First-principles data

Crystal; Space group; Theory; Remark; Result; measured
YMg14Sn; Amm2; r2SCAN; -; calculated band gap 0.00 eV; -
strontium indium sulfide; Cccm, no. 66; r²SCAN+rVV10 shifted to the HSE06 gap; -; "onset of direct absorption at 1 per μm 3.35 eV; calculated onset above band gap 0.09 eV; onset of direct absorption at 10 per μm 3.96 eV; direct absorption at 589 nm 0.00 per μm; efficiency of an ideal solar cell 0.5 μm thick by direct absorption 1.9 %"; -
B₃Fe₈Si₂; Pmmn, no. 59; r2SCAN; metallic, and in good metals electrons carry most of the heat; "bulk over shear modulus 1.79; longitudinal sound speed 7.23 km/s; transverse sound speed 4.09 km/s; mean sound speed 4.55 km/s; Debye temperature 631 K; minimum lattice thermal conductivity 1.9 W/(m K)"; -
Al₂MgRh₂; P4/mbm, no. 127; r2SCAN; -; "field gradient Vzz (Al) -1.67 ×10²¹ V/m²; field gradient's asymmetry (Al) 0.48; quadrupole coupling size (Al) 5.92 MHz; highest NQR line (Al) 1.71 MHz"; -
Ge₅La₄Si₂; P2/m, no. 10; r2SCAN; -; "plasma frequency 3.14 eV; rms Fermi velocity 4.53 ×10⁵ m/s; resistivity times mean free path 24.8 ×10⁻¹⁶ Ω m²; lowest plasma frequency 2.52 eV; highest plasma frequency 3.92 eV; resistivity times mean free path along best axis 17.0 ×10⁻¹⁶ Ω m²"; -
Br₈K₂PbU; P2/m, no. 10; r²SCAN+U; -; "sizes of spin moments (with spin-orbit coupling, U) 1.82 μB; net spin moment (with spin-orbit coupling) 1.89 μB per formula unit"; -
CoNiTh₂; P2₁/m, no. 11; r2SCAN; -; "states at the Fermi level per eV per atom of its element (Th 6d) 0.55; states at the Fermi level per eV per atom of its element (Th 5f) 0.17; states at the Fermi level per eV per atom of its element (Co 3d) 0.35; states at the Fermi level per eV per atom of its element (Ni 3d) 0.23"; -
Bi4Ge3O12; I-43d; r2SCAN; -; "elastic constant (C11) 120 GPa; elastic constant (C12) 25.9 GPa; elastic constant (C44) 44.0 GPa"; C11 115.8 GPa (single crystal, 298 K), C12 27 GPa (single crystal, 298 K), C44 43.6 GPa (single crystal, 298 K)
F₅GaSn; Immm, no. 71; r2SCAN; -; "elastic constant (C11) 166 GPa; elastic constant (C12) 75.8 GPa; elastic constant (C13) 25.1 GPa; elastic constant (C22) 100 GPa; elastic constant (C23) 24.7 GPa; elastic constant (C33) 223 GPa"; -
C₇H₁₄ClN₁₀O₆Pr; P1̄, no. 2; r²SCAN+rVV10; -; "field gradient Vzz (Cl) -3.57 ×10²¹ V/m²; field gradient's asymmetry (Cl) 0.97; quadrupole coupling size (Cl) 7.06 MHz; highest NQR line (Cl) 4.05 MHz"; -
As₂MnY₆; P6̄2m, no. 189; r²SCAN+rVV10; -; "log moment slope with log volume 0.64; hydrostatic bulk modulus 62.6 GPa"; -
FGaMoO₄; P4/nmm, no. 129; r2SCAN; -; "nearest neighbours (Mo–O) 1.76 Å; nearest neighbours (Ga–O) 1.93 Å; nearest neighbours (Ga–F) 1.94 Å"; -
HfLiRbSe₃; P2₁/m, no. 11; r²SCAN+rVV10; -; "energy above hull 0.0 meV/atom; cohesive energy 4.43 eV/atom; density 5.30 g/cm³; formation energy with spin-orbit coupling -1.553 eV/atom"; -
Cu₂Ge(PO₄)₂(OH)₂·4H₂O; P2₁/c, no. 14; r2SCAN; -; "gap slope with pressure -54.8 meV/GPa; calculated gap slope with log volume 1.84 eV; calculated least direct gap slope with log volume 1.87 eV; log moment slope with log volume 0.04; hydrostatic bulk modulus 33.6 GPa"; -
Sc4Ru3Rh; I4/mmm; r2SCAN; -; "electrons per atom (filled shells, Sc 3d) 1.8; band centre from the Fermi level (filled shells, Sc 3d) -1.93 eV; electrons per atom (filled shells, Ru 4d) 7.6; band centre from the Fermi level (filled shells, Ru 4d) -1.69 eV; electrons per atom (filled shells, Rh 4d) 8.4; band centre from the Fermi level (filled shells, Rh 4d) -2.44 eV"; -
AgF₈HgLi₂; P1̄, no. 2; HSE06; -; "sizes of the largest moments within atomic spheres (Hg) 0.35 μB; sizes of the largest moments within atomic spheres (F) 0.16 μB"; -